Relaxed structures from a DFT study of randomly placed interstitial F atoms in Nb (Im-3m); 6.0 per 100 lattice sites

They can include metastable forms, forms that only their symmetry keeps from distorting, and reference structures, such as a clean host or a free molecule. Many lattices were held, and may come from another functional. Learned potentials proposed many of the starting structures, and made any amorphous part.

A periodic cell (12 F and 200 Nb atoms), relaxed in PBEsol with the lattice free:
212
Lattice="-3.3237 -6.6322 -13.2625 3.2731 -13.3057 6.6647 -15.0063 -1.7225 5.0183" pbc="T T T"
F -3.287 -8.24 -11.695
Nb -5.367 -8.299 -11.639
Nb -3.364 -6.523 -10.048
Nb -3.374 -9.999 -9.945
Nb -6.682 -9.932 -9.897
Nb -6.705 -6.645 -9.924
Nb -1.695 -11.998 -8.283
Nb -14.942 -8.304 -8.329
Nb -11.613 -8.307 -8.258
Nb -5.015 -8.302 -8.32
Nb -5.051 -5.066 -8.306
Nb -1.683 -15.03 -8.222
Nb -8.347 -11.595 -8.209
Nb -4.985 -11.623 -8.239
Nb -8.322 -8.302 -8.24
Nb -11.614 -11.643 -7.838
F -2.079 -8.52 -6.78
Nb -16.209 -9.978 -6.652
Nb -3.41 -6.632 -6.654
Nb -3.371 -16.66 -6.558
Nb -3.373 -13.39 -6.574
Nb -13.327 -13.311 -6.575
Nb -6.706 -13.334 -6.61
Nb -6.677 -9.991 -6.599
Nb -13.218 -9.914 -6.598
Nb -6.675 -6.715 -6.629
Nb -13.295 -6.597 -6.621
Nb -10.004 -6.639 -6.619
Nb -6.731 -16.648 -6.523
Nb -9.952 -13.281 -6.505
Nb -3.531 -10.119 -6.54
Nb -9.935 -9.919 -6.524
Nb -14.823 -8.143 -5.066
Nb -1.72 -18.28 -4.967
Nb -5.058 -15.013 -4.969
Nb -5.088 -11.721 -4.99
Nb -1.72 -11.714 -5.007
Nb -14.856 -11.644 -4.978
Nb -5.03 -5.053 -4.983
Nb -8.313 -5.035 -5.032
Nb -1.792 -5.01 -4.976
Nb -8.394 -18.305 -4.881
Nb -5.064 -18.294 -4.899
F -11.719 -16.647 -4.905
Nb -14.986 -15.029 -4.933
Nb -8.39 -14.958 -4.903
Nb -1.696 -15.005 -4.92
Nb -8.346 -11.631 -4.894
Nb -5.048 -8.354 -4.928
Nb -11.605 -8.278 -4.902
Nb -8.308 -8.336 -4.937
Nb -11.678 -14.563 -4.837
Nb -11.63 -11.553 -4.828
Nb -1.729 -8.27 -4.716
Nb -16.523 -9.52 -3.676
F -16.5 -11.64 -3.46
Nb -3.392 -13.385 -3.362
Nb 0.009 -13.278 -3.351
Nb -9.904 -6.689 -3.36
Nb -6.647 -3.382 -3.369
Nb -3.435 -16.708 -3.309
Nb -6.762 -16.637 -3.255
Nb -0.054 -16.648 -3.332
Nb -6.717 -13.352 -3.333
Nb -6.691 -9.99 -3.295
Nb -3.346 -9.952 -3.318
Nb -13.293 -9.892 -3.274
Nb -6.609 -6.713 -3.343
Nb -16.726 -6.605 -3.325
Nb -13.309 -6.612 -3.328
Nb -3.379 -3.357 -3.328
Nb -10.024 -19.99 -3.188
Nb -6.694 -19.934 -3.209
Nb -13.417 -16.682 -3.211
Nb -10.021 -16.646 -3.175
Nb -13.351 -13.278 -3.217
Nb -9.985 -13.243 -3.163
Nb -9.971 -9.97 -3.218
Nb -3.365 -6.634 -3.247
Nb -5.016 -11.674 -2.026
Nb -11.27 -4.843 -1.857
Nb -8.2 -5.038 -1.764
Nb -15.001 -8.271 -1.674
Nb -4.948 -5.019 -1.663
Nb -15.399 -4.939 -1.673
Nb -1.698 -1.695 -1.688
Nb -15.039 -18.363 -1.586
Nb -11.729 -18.284 -1.596
Nb -8.394 -18.276 -1.582
Nb -5.094 -18.338 -1.637
Nb -1.773 -15.378 -1.638
Nb -15.012 -15.067 -1.581
Nb -11.689 -14.958 -1.584
Nb -8.392 -14.972 -1.583
Nb -5.084 -15.018 -1.645
F -1.909 -13.294 -1.605
Nb -14.918 -11.719 -1.646
Nb -8.337 -11.658 -1.573
Nb -11.667 -11.604 -1.588
Nb -1.661 -11.255 -1.621
F 0.001 -9.845 -1.636
Nb -8.261 -8.379 -1.645
Nb -11.616 -8.345 -1.647
Nb -4.949 -8.337 -1.598
Nb -1.661 -4.998 -1.631
Nb -1.684 -8.165 -1.548
F -13.316 -5.251 -1.416
F -11.711 -6.337 -0.23
Nb -9.901 -3.352 -0.082
Nb -6.538 -3.371 -0.076
Nb -13.354 -19.913 0.013
Nb -3.46 -16.734 0.021
Nb -0.16 -16.684 0.046
Nb -13.373 -16.639 0.035
Nb -6.758 -16.645 0.019
Nb -13.304 -13.363 0.007
F -4.965 -11.553 0.046
Nb -13.297 -9.952 0.016
Nb -9.653 -6.754 -0.012
Nb -6.534 -6.749 -0.038
Nb -3.322 -3.353 -0.046
Nb 0.027 -3.359 -0.043
Nb -10.056 -16.604 0.054
Nb -6.776 -13.396 0.069
Nb -3.426 -13.439 0.11
Nb -10.019 -13.286 0.088
Nb -0.075 -13.301 0.089
Nb -9.981 -9.981 0.09
Nb -6.694 -9.995 0.076
Nb -3.317 -9.958 0.118
Nb -3.296 -6.63 0.082
Nb 0.061 -6.602 0.069
Nb -13.741 -6.816 0.171
Nb -0.006 -9.94 0.471
Nb -14.967 -11.686 1.278
Nb -8.201 -5.018 1.273
Nb -4.955 -4.974 1.649
Nb -8.388 -18.265 1.7
Nb -11.719 -18.228 1.725
Nb -1.778 -15.052 1.663
Nb -11.711 -14.953 1.708
Nb -8.418 -14.951 1.697
Nb -5.107 -15.029 1.695
Nb 1.494 -14.958 1.694
Nb -11.674 -11.653 1.727
Nb 1.6 -11.673 1.736
Nb -8.253 -8.365 1.721
Nb -5.012 -8.37 1.717
Nb -15.116 -5.045 1.732
Nb -11.645 -5.009 1.695
Nb -1.625 -4.928 1.66
Nb -7.882 -1.721 1.69
Nb -4.974 -1.654 1.659
Nb -1.724 -11.743 1.759
Nb -8.38 -11.646 1.753
Nb -15.062 -8.4 1.816
Nb -11.654 -8.403 1.768
Nb -1.651 -8.278 1.767
Nb -5.127 -11.785 2.108
Nb -6.635 -16.578 3.249
Nb -13.489 -16.612 3.344
Nb -10.065 -16.544 3.291
Nb -0.072 -13.375 3.341
Nb -13.307 -6.742 3.344
Nb -10.004 -6.721 3.326
Nb -0.022 -6.69 3.346
F -8.225 -5.003 3.349
Nb -13.353 -3.445 3.349
Nb -3.392 -13.462 3.42
Nb -13.328 -13.374 3.399
Nb -10.077 -13.301 3.379
Nb -13.262 -9.983 3.408
Nb -10.026 -9.996 3.41
F -3.346 -8.351 3.428
Nb -6.599 -6.726 3.375
Nb -3.315 -6.27 3.369
Nb -10.014 -3.383 3.39
Nb -6.569 -3.355 3.39
Nb -6.794 -13.355 3.477
Nb -3.352 -10.43 3.493
Nb -6.719 -9.993 3.471
Nb -0.048 -10.047 3.46
Nb -11.771 -15.016 5.022
Nb -8.413 -15.007 5.01
Nb -5.027 -15.017 5.027
Nb -1.707 -15.033 4.987
Nb 1.599 -11.66 5.017
Nb -11.659 -8.365 5.018
Nb -11.567 -5.07 4.977
Nb -1.7 -11.766 5.119
Nb -11.725 -11.678 5.061
Nb -8.409 -11.672 5.076
Nb -5.047 -8.362 5.1
Nb -1.665 -8.386 5.093
Nb -8.327 -8.327 5.072
Nb -5.08 -11.736 5.161
Nb -0.081 -13.305 6.627
Nb -10.204 -16.688 6.67
Nb -10.154 -13.398 6.654
Nb -6.721 -13.37 6.69
Nb -3.354 -13.329 6.692
Nb -10.073 -10.036 6.661
Nb -6.715 -10.025 6.717
Nb -13.294 -6.702 6.659
Nb -13.317 -10.019 6.765
Nb -8.786 -15.11 8.341
F -6.688 -15.074 8.313
Nb -11.826 -15.045 8.361
Nb -8.432 -12.097 8.382
Nb -11.738 -11.729 8.362
Nb -10.142 -13.39 10.023
Nb -11.728 -14.999 11.579

A periodic cell (12 F and 200 Nb atoms), relaxed in PBEsol with the lattice free:
212
Lattice="0.0067 -6.6146 -13.2065 -13.3915 -6.6542 3.329 -6.6922 13.3101 -6.6405" pbc="T T T"
Nb -8.332 5.066 -18.156
Nb -20.016 -0.008 -16.459
Nb -16.644 0.016 -16.465
Nb -13.404 0.082 -16.513
Nb -10.136 0.173 -16.481
Nb -13.347 3.429 -16.506
Nb -6.691 3.433 -16.47
Nb -10.073 3.47 -16.487
Nb -6.665 6.648 -16.539
Nb -6.776 0.1 -16.441
Nb -3.351 0.063 -16.362
Nb -5.077 -1.596 -14.863
Nb -8.408 -1.524 -14.859
Nb -18.369 1.662 -14.854
Nb -15.02 1.687 -14.853
Nb -11.72 1.783 -14.869
Nb -11.693 5.063 -14.855
Nb -8.352 5.059 -14.859
Nb -18.371 -1.629 -14.821
Nb -15.046 -1.607 -14.822
Nb -11.76 -1.504 -14.829
Nb -5.019 1.722 -14.832
Nb -8.385 1.777 -14.841
Nb -5.024 5.015 -14.839
Nb -6.713 6.66 -13.255
Nb -3.331 -6.563 -13.153
F -8.255 -4.961 -13.194
Nb -10.098 -3.178 -13.183
Nb -6.695 -3.202 -13.2
Nb -3.451 -3.247 -13.183
Nb -16.73 0.008 -13.201
Nb -6.713 0.035 -13.228
Nb -3.37 -0.002 -13.18
Nb -13.381 0.064 -13.23
Nb -10.056 0.08 -13.218
Nb -16.709 3.266 -13.226
Nb -13.356 3.347 -13.248
Nb -10.035 3.394 -13.21
Nb -6.701 3.361 -13.229
Nb -10.018 6.681 -13.223
Nb -6.681 9.955 -13.243
Nb -10.09 -6.551 -13.068
Nb -6.602 -6.528 -13.123
Nb -16.723 -3.25 -13.097
Nb -13.35 -3.237 -13.081
Nb -13.333 -6.605 -13.047
Nb -5.049 -1.651 -11.561
Nb -11.719 -1.614 -11.55
Nb -8.381 -1.631 -11.552
Nb -18.417 1.633 -11.586
Nb -5.051 1.609 -11.59
Nb -15.069 1.664 -11.59
Nb -11.713 1.696 -11.606
Nb -8.381 1.697 -11.564
Nb -15.072 4.968 -11.604
Nb -11.697 5.015 -11.594
Nb -8.349 5.025 -11.583
Nb -5.072 4.986 -11.643
Nb -8.354 8.325 -11.601
Nb -15.077 -8.286 -11.502
Nb -11.671 -8.314 -11.52
Nb -8.291 -8.231 -11.519
Nb -4.955 -8.19 -11.525
Nb -11.678 -4.967 -11.462
Nb -1.685 -4.987 -11.547
Nb -5.023 -4.91 -11.515
Nb -15.057 -1.658 -11.527
Nb -1.678 -1.735 -11.539
Nb -15.076 -4.967 -11.417
Nb -8.364 -4.935 -11.111
Nb -13.434 0.029 -9.991
Nb -10.025 0.048 -9.971
Nb -16.782 3.345 -9.962
Nb -13.457 3.308 -10.02
Nb -10.024 3.316 -9.971
Nb -13.425 6.676 -9.999
Nb -9.992 6.701 -9.997
Nb -6.734 6.69 -9.96
Nb -9.926 -9.962 -9.864
Nb -3.324 -6.591 -9.878
Nb -16.73 -3.34 -9.852
Nb -13.408 -3.341 -9.89
Nb -3.358 -3.326 -9.898
Nb -3.346 -0.128 -9.907
Nb -16.769 -0.014 -9.938
Nb -6.718 -0.015 -9.938
Nb -3.314 2.855 -9.921
Nb -6.686 3.319 -9.944
Nb -6.659 10.029 -9.922
Nb -13.372 -9.959 -9.833
Nb -13.41 -6.756 -9.835
Nb -10.016 -6.728 -9.836
Nb -6.641 -6.616 -9.808
Nb -10.036 -3.278 -9.85
Nb -6.691 -3.279 -9.829
Nb -8.384 1.612 -8.376
Nb -15.128 1.719 -8.405
Nb -11.822 4.649 -8.364
Nb -8.39 5.061 -8.368
Nb -1.669 -4.993 -8.262
Nb -15.051 -1.682 -8.313
Nb -8.38 -1.645 -8.273
Nb -11.75 -1.294 -8.261
Nb -11.822 1.635 -8.335
Nb -4.985 1.555 -8.285
Nb -18.487 1.715 -8.322
Nb -18.374 4.996 -8.295
Nb -15.087 5.041 -8.323
Nb -5.064 5.019 -8.322
F -11.74 6.736 -8.338
Nb -8.384 8.351 -8.301
Nb -5.063 8.41 -8.292
Nb -11.644 8.812 -8.306
Nb -11.69 -8.44 -8.191
Nb -8.321 -8.339 -8.223
Nb -11.712 -5.477 -8.173
Nb -15.03 -5.105 -8.24
Nb -5.004 -4.968 -8.22
F -11.732 -3.385 -8.194
Nb -5.036 -1.697 -8.236
Nb -1.657 -1.743 -8.241
Nb -8.363 -5.006 -8.146
Nb -13.483 0.008 -6.663
Nb -6.674 -0.001 -6.674
Nb -16.854 0.37 -6.706
Nb -6.361 3.302 -6.704
Nb -3.296 3.263 -6.672
Nb -16.786 3.438 -6.68
Nb -13.525 3.355 -6.681
Nb -10.125 6.721 -6.654
Nb -6.766 6.706 -6.709
Nb -13.397 -10.054 -6.585
Nb -6.663 -6.649 -6.553
Nb -6.676 -3.334 -6.599
Nb -3.331 -3.348 -6.61
F -16.698 -1.714 -6.605
Nb -10.068 0.001 -6.618
Nb -3.293 -0.019 -6.606
Nb -10.478 3.278 -6.617
F -8.412 3.565 -6.617
Nb -16.631 6.662 -6.637
Nb -13.443 6.704 -6.641
Nb -9.998 10.125 -6.62
Nb -6.655 10.076 -6.644
Nb -13.413 -6.793 -6.513
Nb -10.004 -6.786 -6.546
Nb -13.426 -3.405 -6.544
Nb -10.024 -3.393 -6.531
Nb -15.11 1.732 -5.319
Nb -8.407 1.671 -5.187
F -3.371 4.968 -5.131
Nb -8.326 -5.046 -4.978
Nb -4.964 -4.945 -4.954
Nb -15.023 -1.689 -4.955
Nb -11.772 -1.745 -5.002
Nb -8.358 -1.744 -5.037
Nb -4.975 -1.676 -5.035
Nb -1.561 -1.682 -4.979
Nb -11.848 1.647 -5.027
Nb -4.962 1.695 -5.02
Nb -15.069 5.031 -4.954
Nb -11.838 5.104 -5.002
Nb -5.427 5.058 -4.968
Nb -8.486 5.151 -4.985
Nb -4.632 8.313 -4.966
Nb -14.952 8.355 -4.958
Nb -11.789 8.432 -4.983
Nb -8.797 8.378 -4.981
Nb -11.705 -8.391 -4.926
Nb -15.023 -5.103 -4.886
Nb -11.713 -5.095 -4.924
Nb -18.358 5.041 -4.933
F -6.716 8.416 -4.916
Nb -7.052 0.074 -3.468
Nb -9.991 -3.503 -3.381
Nb -6.625 -3.276 -3.36
Nb -10.09 -0.378 -3.433
Nb -16.825 0.001 -3.439
Nb -6.823 3.393 -3.353
Nb -10.15 3.785 -3.369
Nb -13.334 -6.703 -3.258
Nb -10 -6.656 -3.302
Nb -13.353 -3.385 -3.307
Nb -3.237 -3.232 -3.349
Nb -13.387 -0.006 -3.334
F -4.98 0.034 -3.295
Nb -2.896 0.033 -3.349
Nb -16.732 3.407 -3.315
Nb -3.422 3.36 -3.308
Nb -13.396 3.452 -3.278
F -14.832 1.73 -3.25
F -10.422 1.692 -3.237
Nb -8.512 1.751 -2.052
F -9.919 -1.91 -1.854
Nb -8.268 -4.962 -1.653
Nb -14.959 -4.955 -1.647
Nb -11.637 -5.01 -1.628
Nb -11.963 -1.693 -1.56
Nb -14.713 -1.649 -1.605
Nb -7.891 -1.603 -1.59
Nb -1.56 -1.637 -1.621
Nb -4.879 -1.55 -1.628
Nb -5.093 1.777 -1.64
Nb -2.021 1.762 -1.614
Nb -11.776 1.685 -1.493
Nb -15.024 1.688 -1.185
Nb -13.249 -6.683 -0.003
Nb -13.331 -3.338 0.049
Nb -9.894 -3.338 0.04
Nb -6.588 -3.212 0.06
Nb -11.246 -4.99 1.693
F -13.333 -5.06 1.783

A periodic cell (12 F and 200 Nb atoms), relaxed in PBEsol with the lattice free:
212
Lattice="-0.0044 13.2555 6.6805 0.0149 6.6101 -13.3256 -16.6566 -0.003 0.0172" pbc="T T T"
Nb -0.061 6.615 -13.263
Nb -6.604 6.63 -13.244
Nb -13.328 6.656 -13.189
Nb -10.068 6.722 -13.213
Nb -4.941 8.243 -11.747
Nb -8.315 8.283 -11.652
Nb -1.655 8.25 -11.656
Nb -11.674 8.324 -11.621
Nb -15.037 8.401 -11.576
Nb -6.693 6.545 -10.095
Nb -3.263 9.872 -10.07
Nb -3.297 6.522 -10.038
Nb -9.992 6.596 -9.999
Nb -6.635 9.857 -10.009
Nb 0.002 9.919 -9.98
Nb -13.328 9.968 -9.965
Nb -3.285 13.173 -9.984
Nb -13.279 6.697 -9.932
Nb -0.023 6.661 -9.893
Nb -10.037 9.858 -9.939
Nb -6.608 13.113 -9.907
Nb -10.039 13.194 -9.926
Nb -4.963 8.186 -8.763
Nb -8.36 4.912 -8.364
Nb -8.325 8.215 -8.414
Nb -5.007 11.428 -8.354
Nb -14.894 11.507 -8.36
Nb -1.599 11.476 -8.395
Nb -14.874 14.892 -8.356
Nb -1.629 14.893 -8.405
Nb -11.635 4.931 -8.313
Nb -5.071 4.938 -8.339
Nb -14.904 4.979 -8.266
Nb -1.646 4.969 -8.252
Nb -11.684 8.243 -8.311
Nb -1.651 8.242 -8.313
Nb -14.998 8.253 -8.261
Nb -11.642 11.526 -8.303
Nb -8.35 14.494 -8.265
Nb -5.001 14.781 -8.319
Nb -11.593 14.912 -8.331
Nb -8.367 11.459 -8.219
Nb -6.665 6.541 -6.781
F -1.6 13.341 -6.764
Nb -3.326 3.316 -6.673
Nb -10.019 6.556 -6.747
F -4.913 8.24 -6.676
Nb -10.017 9.879 -6.657
Nb -6.649 9.902 -6.656
Nb -3.261 9.909 -6.657
Nb 0.007 9.867 -6.651
Nb -16.194 13.103 -6.72
Nb -3.674 13.116 -6.724
Nb -13.168 13.152 -6.681
Nb -16.637 16.511 -6.698
Nb -3.352 16.5 -6.67
Nb -13.208 16.573 -6.68
Nb -13.341 6.574 -6.642
Nb -3.267 6.559 -6.645
Nb -0.016 6.592 -6.608
Nb -13.315 9.847 -6.647
Nb -6.71 13.122 -6.587
Nb -10 13.185 -6.588
Nb -6.66 16.502 -6.621
Nb -10.036 16.578 -6.608
Nb -3.254 19.793 -6.624
Nb -8.313 8.238 -5.39
Nb -8.355 5.003 -5.128
Nb -1.606 14.857 -5.107
F -14.881 16.576 -5.064
Nb -15.001 4.949 -4.996
Nb -11.71 4.949 -5.019
Nb -4.952 5.025 -5.039
Nb -1.655 4.973 -4.983
Nb -15.006 8.227 -4.951
Nb -11.668 8.248 -5.017
Nb -14.907 11.423 -4.972
Nb -11.62 11.532 -4.987
Nb -8.334 11.549 -4.953
Nb -5.047 11.509 -4.961
Nb -1.61 11.469 -4.995
Nb -14.828 14.488 -4.98
Nb -11.584 14.906 -5.007
Nb -8.355 14.871 -4.979
Nb -5.118 14.876 -5.029
Nb -8.342 18.219 -5.01
Nb -5.04 18.168 -5.017
Nb -1.654 18.224 -4.992
Nb -1.669 8.262 -4.922
Nb -11.651 18.237 -4.936
Nb -14.962 18.648 -4.873
Nb -4.988 8.277 -4.584
Nb -3.319 13.245 -3.75
Nb -6.593 3.513 -3.489
F -1.661 16.294 -3.502
Nb -13.392 3.395 -3.375
Nb -10.041 3.415 -3.44
Nb -3.288 3.396 -3.358
Nb -0.059 3.371 -3.387
Nb -10.095 6.661 -3.386
Nb -13.222 13.155 -3.361
Nb -13.347 6.615 -3.319
Nb -6.628 6.623 -3.342
Nb -0.002 6.636 -3.301
F -8.372 8.347 -3.305
Nb -13.298 9.882 -3.308
Nb 0.005 9.884 -3.286
Nb -10.039 9.986 -3.308
Nb -16.629 13.164 -3.343
Nb -9.951 13.217 -3.312
Nb -6.682 13.205 -3.297
Nb -13.165 16.537 -3.264
Nb -9.989 16.54 -3.327
Nb -6.769 16.517 -3.341
Nb -3.732 16.539 -3.299
Nb -3.3 6.649 -3.229
Nb -6.676 9.99 -3.22
Nb -3.307 9.969 -3.236
Nb -16.252 16.577 -3.221
Nb -8.344 5.068 -2.061
F -6.583 2.048 -1.869
Nb -11.397 1.775 -1.664
Nb -11.723 5.023 -1.685
Nb -1.671 5.034 -1.659
Nb -4.949 5.056 -1.666
Nb -15.021 11.528 -1.687
Nb -11.641 11.564 -1.706
F -3.422 13.245 -1.667
Nb -14.947 14.875 -1.685
Nb -11.586 14.9 -1.683
Nb -8.314 14.864 -1.653
Nb -15.514 1.707 -1.612
Nb -4.554 1.692 -1.607
Nb -1.683 1.689 -1.648
Nb -8.638 1.792 -1.624
Nb -15.029 5.026 -1.65
Nb -14.991 8.277 -1.632
Nb -11.689 8.308 -1.628
Nb -1.654 8.339 -1.595
Nb -8.304 11.589 -1.578
Nb -5.013 11.578 -1.59
Nb -1.607 11.574 -1.644
Nb -5.089 14.899 -1.628
Nb -1.588 14.893 -1.613
F -13.457 1.702 -1.473
Nb -4.992 8.363 -1.545
Nb -8.339 8.302 -1.218
Nb -13.319 13.223 -0.386
Nb -6.588 3.373 0.042
Nb -3.287 3.398 0.021
F -8.372 4.977 0.025
Nb -16.654 6.667 0.019
Nb -13.334 6.673 0.014
Nb -3.333 6.682 0.045
Nb -16.648 9.927 0.047
Nb -13.349 9.946 0.01
Nb -16.643 13.246 0.033
Nb -9.994 13.256 -0.006
Nb -13.304 16.53 0.023
Nb -9.99 16.536 -0.01
Nb -16.644 16.554 -0.001
Nb -6.698 16.578 -0.02
Nb -10.049 3.403 0.076
Nb -0.071 3.42 0.052
Nb -13.365 3.459 0.077
Nb -6.597 6.64 0.065
Nb -10.092 6.682 0.061
Nb -10.03 9.968 0.104
Nb -6.642 9.959 0.147
Nb -3.287 9.99 0.071
Nb -6.674 13.259 0.076
Nb -3.29 13.253 0.418
Nb -8.365 14.986 1.643
Nb -4.998 4.946 1.691
Nb -14.994 5.023 1.689
Nb -11.681 5.018 1.718
Nb -1.668 4.98 1.671
Nb -4.897 8.196 1.662
Nb -14.996 8.319 1.684
Nb -11.699 8.324 1.689
Nb -1.63 8.299 1.709
Nb -15.032 11.555 1.708
Nb -11.635 11.569 1.687
Nb -8.382 11.634 1.691
Nb -4.964 11.578 1.716
F -13.365 13.19 1.698
Nb -15.052 14.94 1.683
Nb -1.628 14.941 1.705
Nb -11.64 14.964 1.691
Nb -4.965 15.012 1.676
Nb -8.352 8.208 1.762
Nb -1.619 11.572 1.755
Nb -8.329 4.922 2.105
Nb -16.603 6.62 3.323
Nb -13.309 6.664 3.337
Nb -6.513 9.53 3.27
Nb -10.017 9.937 3.341
Nb -0.051 13.215 3.338
Nb -10.041 13.318 3.311
Nb -6.618 13.659 3.319
Nb -16.653 9.927 3.382
Nb -3.338 9.906 3.369
Nb -13.293 9.962 3.375
Nb -3.304 13.202 3.402
F -6.937 11.582 3.581
Nb -13.393 13.271 3.76
F -8.172 9.991 4.849
Nb -1.691 11.534 5.053
Nb -15.024 11.595 5.085
Nb -11.633 11.636 5.059
Nb -4.975 11.582 5.074
Nb -8.43 12.065 5.176
